Crystal & Space group & System & Method & Remark & Result \\
\hline
InTlNSb & #156 & - & r2SCAN+rVV10 & - & Fermi-level density of states 0.377 states/eV per atom \\
YAl2Si2 & #164 & - & LDA & - & Fermi-level density of states 0.324 states/eV per atom \\
TiMoSe4 & #187 & at 6 gigapascals & rev-vdW-DF2 & - & Fermi-level density of states 0.282 states/eV per atom \\
RuSi2 & Fm-3m & on the lattice of CoSi2 & r2SCAN & - & Fermi-level density of states 0.629 states/eV per atom \\
VSeTe & P-3m1 & on the lattice of MoSeTe & rev-vdW-DF2 & - & Fermi-level density of states 0.216 states/eV per atom; spin polarization near the Fermi level -47.91 %; maximum atom-resolved spin moment 0.838 μB \\
fcc elemental tantalum & - & - & TPSS & - & Fermi-level density of states 1.172 states/eV per atom; average electron speed at the Fermi level 5.785 10⁵ m/s \\
Si4Ge3C & #215 & (001) plane strained biaxially by +1.5% & r2SCAN & - & Fermi-level density of states 0.032 states/eV per atom; E_strain 4.910 meV per atom; mean in-plane stress (negative in compression) 2.832 GPa \\
ordered Cs0.2K0.8 & #12 & lattice parameters set to CsRb4 values & PBE & doubtful & Fermi-level density of states 0.813 states/eV per atom \\